Calculated properties

Formula	Case	Functional	Remark	Result
amorphous In-Ga oxide (In:Ga = 1:2)	O atom (bonded to 2 In and 1 Ga at 1.88 to 2.19 Å), defect-free, quenched sample 7	DFT-r2SCAN	such values missed their lab check; a learned potential made the glass	quadrupole coupling C_Q of ¹⁷O 4.35 MHz; field-gradient asymmetry η 0.12
amorphous indium gallium zinc oxide with an atomic ratio of In:Ga:Zn = 1:1:2	O atom (bonded to 2 In, 1 Ga and 1 Zn; 3.97 Å from the defect) at interstitial H (charge +1; as a hydroxyl; nearest metals Zn at 2.3 Å, Zn at 2.4 Å, Ga at 2.8 Å, Zn at 3.1 Å and Ga at 3.2 Å)	DFT-r2SCAN	such values missed their lab check; a learned potential made the glass	quadrupole coupling C_Q of ¹⁷O -1.96 MHz; field-gradient asymmetry η 0.35
amorphous In-Ga oxide (In:Ga = 1:5)	O atom (bonded to 3 Ga; 2.69 Å from the defect) at an O vacancy holding one H (charge -1; as H on metal; the missing O was bonded to 1 In and 2 Ga; nearest metals Ga at 1.4 Å, Ga at 1.6 Å, In at 2.4 Å, Ga at 2.9 Å and Ga at 3.4 Å)	DFT-r2SCAN	such values missed their lab check; a learned potential made the glass; metals trap two of the electrons, and in HSE06 such forms are almost never as stable as charge +1	quadrupole coupling C_Q of ¹⁷O 5.70 MHz; field-gradient asymmetry η 0.63
amorphous indium gallium zinc oxide with an atomic ratio of In:Ga:Zn = 1:2:1	O atom (bonded to 2 In and 2 Ga; 2.98 Å from the defect) at an O vacancy holding one H (charge -1; as H on metal; the missing O was bonded to 1 In, 1 Ga and 1 Zn; nearest metals Zn at 1.7 Å, Ga at 1.9 Å, In at 2.6 Å, Ga at 3.0 Å and Ga at 3.4 Å)	DFT-r2SCAN	such values missed their lab check; a learned potential made the glass; it may ionize in a larger cell; metals trap two of the electrons, and in HSE06 such forms are almost never as stable as charge +1; the sign means little, as η is near 1	quadrupole coupling C_Q of ¹⁷O 2.17 MHz; field-gradient asymmetry η 0.93
amorphous indium zinc oxide with an atomic In:Zn ratio of 1:2	O atom (bonded to 3 In and 1 Zn; 3.03 Å from the defect) at an O vacancy (charge +2; the missing O was bonded to 3 In and 1 Zn; nearest metals In at 2.2 Å, Zn at 2.2 Å, In at 2.5 Å, In at 2.5 Å and Zn at 3.2 Å)	LAK on r2SCAN geometries	such values missed their lab check; a learned potential made the glass; includes a lasting rearrangement of the glass	quadrupole coupling C_Q of ¹⁷O -1.34 MHz
amorphous Ga-Zn oxide (Ga:Zn = 2:1)	O atom (bonded to 3 Ga; 2.47 Å from the defect) at interstitial H (charge -1; as a hydroxyl; nearest metals Ga at 2.4 Å, Zn at 2.5 Å, Zn at 3.1 Å, Ga at 3.1 Å and Zn at 3.2 Å)	HSE06 on r2SCAN geometries	such values missed their lab check; a learned potential made the glass; it may ionize in a larger cell; metals trap two of the electrons	quadrupole coupling C_Q of ¹⁷O 6.06 MHz
am-Ga2O3	O atom (bonded to 3 Ga; 3.67 Å from the defect) at an O vacancy holding one H (charge -1; as H on metal; the missing O was bonded to 3 Ga; nearest metals Ga at 1.5 Å, Ga at 1.8 Å, Ga at 2.2 Å, Ga at 3.3 Å and Ga at 3.4 Å)	HSE06 on r2SCAN geometries	such values missed their lab check; a learned potential made the glass; metals trap two of the electrons	quadrupole coupling C_Q of ¹⁷O -5.76 MHz
amorphous gallium zinc oxide with an atomic Ga:Zn ratio of 5:1	O atom (bonded to 2 Ga and 1 Zn; 2.80 Å from the defect) at an O vacancy holding one H (charge +1; as H on metal; the missing O was bonded to 3 Ga; nearest metals Ga at 1.7 Å, Ga at 1.8 Å, Ga at 2.6 Å, Ga at 3.3 Å and Ga at 3.4 Å)	LAK on r2SCAN geometries	such values missed their lab check; a learned potential made the glass; includes a lasting rearrangement of the glass	quadrupole coupling C_Q of ¹⁷O 5.35 MHz
amorphous indium gallium zinc oxide with an atomic ratio of In:Ga:Zn = 1:3:6	O atom (bonded to 1 In, 1 Ga and 2 Zn; to 1 Ga and 2 Zn without the defect; 3.56 Å from the defect) at interstitial H (charge -1; as a hydroxyl; nearest metals Zn at 2.5 Å, Zn at 2.6 Å, In at 2.7 Å, In at 2.8 Å and In at 3.1 Å)	HSE06 on r2SCAN geometries	such values missed their lab check; a learned potential made the glass; metals trap two of the electrons, and in HSE06 such forms are almost never as stable as charge +1	quadrupole coupling C_Q of ¹⁷O 3.05 MHz
amorphous gallium zinc oxide with an atomic Ga:Zn ratio of 1:1	O atom (bonded to 1 Ga and 3 Zn; 3.82 Å from the defect) at an O vacancy holding one H (charge -1; as H on metal; the missing O was bonded to 2 Ga and 1 Zn; nearest metals Zn at 1.7 Å, Ga at 1.7 Å, Ga at 2.1 Å, Zn at 3.4 Å and Ga at 3.5 Å)	DFT-r2SCAN	such values missed their lab check; a learned potential made the glass; metals trap two of the electrons	quadrupole coupling C_Q of ¹⁷O 3.57 MHz; field-gradient asymmetry η 0.54
amorphous In-Ga-Zn oxide (In:Ga:Zn = 3:2:1)	O atom (bonded to 2 In and 1 Zn; 3.08 Å from the defect) at an O vacancy (charge +2; the missing O was bonded to 1 In, 1 Ga and 1 Zn; nearest metals Ga at 2.2 Å, In at 2.5 Å, Zn at 2.6 Å, In at 3.1 Å and Ga at 3.5 Å)	DFT-r2SCAN	such values missed their lab check; a learned potential made the glass	quadrupole coupling C_Q of ¹⁷O 3.82 MHz; field-gradient asymmetry η 0.88
amorphous In-Ga oxide (In:Ga = 1:1)	O atom (bonded to 3 In and 1 Ga; 2.42 Å from the defect) at interstitial H (charge -1; as H on metal; nearest metals Ga at 1.6 Å, In at 2.0 Å, Ga at 2.7 Å, In at 2.7 Å and Ga at 3.3 Å)	DFT-r2SCAN	such values missed their lab check; a learned potential made the glass; usually not the lowest form at this charge	quadrupole coupling C_Q of ¹⁷O 1.47 MHz; field-gradient asymmetry η 0.16
amorphous gallium zinc oxide with an atomic Ga:Zn ratio of 1:5	O atom (bonded to 4 Zn; 3.62 Å from the defect) at an O vacancy holding two H (charge +2; as one H on metal and a hydroxyl; the missing O was bonded to 2 Ga and 1 Zn; nearest metals Ga at 1.7 Å, Zn at 2.0 Å, Ga at 2.9 Å, Zn at 3.0 Å and Ga at 3.3 Å)	DFT-r2SCAN	such values missed their lab check; a learned potential made the glass	quadrupole coupling C_Q of ¹⁷O -2.66 MHz; field-gradient asymmetry η 0.86
amorphous indium zinc oxide with an atomic In:Zn ratio of 5:1	O atom (bonded to 4 In; 2.89 Å from the defect) at an O vacancy (charge +2; the missing O was bonded to 3 In; nearest metals In at 2.2 Å, In at 2.4 Å, In at 2.7 Å, Zn at 2.9 Å and In at 3.4 Å)	DFT-r2SCAN	such values missed their lab check; a learned potential made the glass	quadrupole coupling C_Q of ¹⁷O 2.96 MHz; field-gradient asymmetry η 0.81
amorphous In-Zn oxide (In:Zn = 1:3)	O atom (bonded to 2 In and 2 Zn; 3.24 Å from the defect) at an O vacancy with one H 2.5 Å away (charge -1; as H on metal; the missing O was bonded to 1 In and 3 Zn; the metals nearest to the vacant site are Zn at 1.5 Å, Zn at 1.7 Å, In at 2.1 Å, Zn at 2.1 Å and Zn at 3.1 Å)	LAK on r2SCAN geometries	such values missed their lab check; a learned potential made the glass; it may ionize in a larger cell; metals trap two of the electrons, and in HSE06 such forms are almost never as stable as charge +1	quadrupole coupling C_Q of ¹⁷O -2.71 MHz
amorphous indium zinc oxide with an atomic In:Zn ratio of 2:1	O atom (of a hydroxyl; neighbours In at 2.28 Å (which has 6 O), In at 2.36 Å (6 O), In at 2.53 Å (4 O); H at 0.995 Å; 0.99 Å from the defect) at interstitial H (charge -1; as a hydroxyl; nearest metals In at 2.4 Å, In at 2.7 Å, In at 2.7 Å, In at 2.8 Å and Zn at 2.8 Å)	LAK on r2SCAN geometries	such values missed their lab check; a learned potential made the glass; the structure isn't a minimum in HSE06; it may ionize in a larger cell; metals trap two of the electrons, and in HSE06 such forms are almost never as stable as charge +1	quadrupole coupling C_Q of ¹⁷O -5.10 MHz; field-gradient asymmetry η 0.35
amorphous In-Ga-Zn oxide (In:Ga:Zn = 2:3:1)	O atom (bonded to 1 Ga and 2 Zn; 2.91 Å from the defect) at interstitial H (charge -1; as H on metal; nearest metals In at 1.7 Å, Zn at 2.7 Å, Zn at 2.9 Å, Ga at 3.3 Å and Ga at 3.8 Å)	HSE06 on r2SCAN geometries	such values missed their lab check; a learned potential made the glass; usually not the lowest form at this charge; includes a lasting rearrangement of the glass	quadrupole coupling C_Q of ¹⁷O 3.85 MHz
amorphous indium gallium oxide with an atomic In:Ga ratio of 2:1	O atom (bonded to 3 In and 1 Ga; 2.39 Å from the defect) at an O vacancy (charge +2; the missing O was bonded to 2 In and 1 Ga; nearest metals Ga at 1.9 Å, In at 2.5 Å, In at 2.8 Å, In at 3.2 Å and In at 3.6 Å)	HSE06 on r2SCAN geometries	such values missed their lab check; a learned potential made the glass; includes a lasting rearrangement of the glass	quadrupole coupling C_Q of ¹⁷O -3.57 MHz
amorphous indium gallium zinc oxide with an atomic ratio of In:Ga:Zn = 2:1:2	O atom (bonded to 3 In and 1 Zn; 3.16 Å from the defect) at an O vacancy holding one H (charge +1; as H on metal; the missing O was bonded to 2 In and 1 Zn; nearest metals In at 2.0 Å, Zn at 2.1 Å, In at 2.1 Å, Zn at 2.9 Å and Ga at 3.6 Å)	LAK on r2SCAN geometries	such values missed their lab check; a learned potential made the glass	quadrupole coupling C_Q of ¹⁷O 2.11 MHz
amorphous InGaZnO4 (cooled at 3 K/ps)	O atom (bonded to 1 In and 2 Ga; 2.95 Å from the defect) at an O vacancy holding one H (charge +1; as H on metal; the missing O was bonded to 1 In, 1 Ga and 1 Zn; nearest metals Ga at 1.9 Å, Zn at 1.9 Å, In at 2.2 Å, Ga at 3.5 Å and Ga at 3.5 Å)	LAK on r2SCAN geometries	such values missed their lab check; a learned potential made the glass	quadrupole coupling C_Q of ¹⁷O 5.35 MHz
amorphous indium gallium zinc oxide with an atomic ratio of In:Ga:Zn = 1:4:1	O atom (bonded to 2 Ga and 1 Zn; 3.75 Å from the defect) at an O vacancy holding two H (charge 0; as two H on metals; the missing O was bonded to 1 In, 1 Ga and 2 Zn; nearest metals Zn at 1.9 Å, Zn at 2.0 Å, In at 2.2 Å, Ga at 2.3 Å and Ga at 3.6 Å)	DFT-r2SCAN	such values missed their lab check; a learned potential made the glass; includes a lasting rearrangement of the glass	quadrupole coupling C_Q of ¹⁷O 4.83 MHz; field-gradient asymmetry η 0.21
amorphous indium gallium zinc oxide with an atomic ratio of In:Ga:Zn = 3:1:1	O atom (bonded to 1 In, 1 Ga and 1 Zn; 3.96 Å from the defect) at an O vacancy holding one H (charge +1; as H on metal; the missing O was bonded to 3 In; nearest metals In at 2.0 Å, In at 2.1 Å, In at 2.3 Å, Zn at 2.8 Å and Ga at 3.3 Å)	LAK on r2SCAN geometries	such values missed their lab check; a learned potential made the glass; includes a lasting rearrangement of the glass	quadrupole coupling C_Q of ¹⁷O 4.72 MHz
amorphous indium gallium zinc oxide with an atomic ratio of In:Ga:Zn = 2:1:3	O atom (bonded to 4 Zn; 3.33 Å from the defect) at an O vacancy (charge +2; the missing O was bonded to 1 Ga and 3 Zn; nearest metals Zn at 2.3 Å, Zn at 2.4 Å, Zn at 2.6 Å, Ga at 3.0 Å and Zn at 3.4 Å)	HSE06 on r2SCAN geometries	such values missed their lab check; a learned potential made the glass	quadrupole coupling C_Q of ¹⁷O 4.06 MHz
amorphous In-Zn oxide (In:Zn = 1:5)	O atom (bonded to 4 Zn at 1.94 to 2.02 Å) (the higher in coupling of 2 such), defect-free, quenched sample 4	DFT-r2SCAN	such values missed their lab check; a learned potential made the glass	quadrupole coupling C_Q of ¹⁷O 1.36 MHz; field-gradient asymmetry η 0.85